Simulation summary

When strontium thioaluminate (I422) is calculated with AFQMC, the crystal binding energy relative to isolated atoms is 4.707 eV/atom. We ran AFQMC on zinc blende ZnS (F-43m) and found that its crystal binding energy relative to isolated atoms is 3.204 eV/atom. Measurements on it find a cohesive energy of 609 kJ/mol (zinc blende). When CuBTeSe (Cc) is calculated with AFQMC, the crystal binding energy relative to isolated atoms is 3.728 eV/atom. When MgO (Fm-3m) is calculated with AFQMC, the crystal binding energy relative to isolated atoms is 5.183 eV/atom. As measured, it has a cohesive energy of 1000 kJ/mol. We ran AFQMC on AlB3As4 (Cm) and found that its crystal binding energy relative to isolated atoms is 4.281 eV/atom. We ran AFQMC on aluminum selenide (Cm) and found that its crystal binding energy relative to isolated atoms is 4.027 eV/atom. When Al2Se3 (phase not stated) is measured, the cohesive energy is 3.93 eV per atom (heats of formation). We ran AFQMC on CuAu-type silver indium sulfide and found that its crystal binding energy relative to isolated atoms is 3.432 eV/atom. When strontium metasilicate (R-3) is calculated with AFQMC, the crystal binding energy relative to isolated atoms is 5.877 eV/atom. When GaAl2BP4 (Pm) is calculated with AFQMC, the crystal binding energy relative to isolated atoms is 4.271 eV/atom. When RbClF2 (C2/m) is calculated with AFQMC, the crystal binding energy relative to isolated atoms is 2.697 eV/atom. We ran AFQMC on magnesium metasilicate (R32) and found that its crystal binding energy relative to isolated atoms is 5.841 eV/atom. We ran AFQMC on Cs2H2SSe (Pm) and found that its crystal binding energy relative to isolated atoms is 2.878 eV/atom. We ran AFQMC on lithium indium oxide (Li5InO4) (C2/m) and found that its crystal binding energy relative to isolated atoms is 4.086 eV/atom. When KNaSbH (P3m1) is calculated with AFQMC, the crystal binding energy relative to isolated atoms is 2.130 eV/atom. When full-Heusler Sr2AuBi is calculated with AFQMC, the crystal binding energy relative to isolated atoms is 3.260 eV/atom. When GaAlSeS (P3m1) is calculated with AFQMC, the crystal binding energy relative to isolated atoms is 3.916 eV/atom.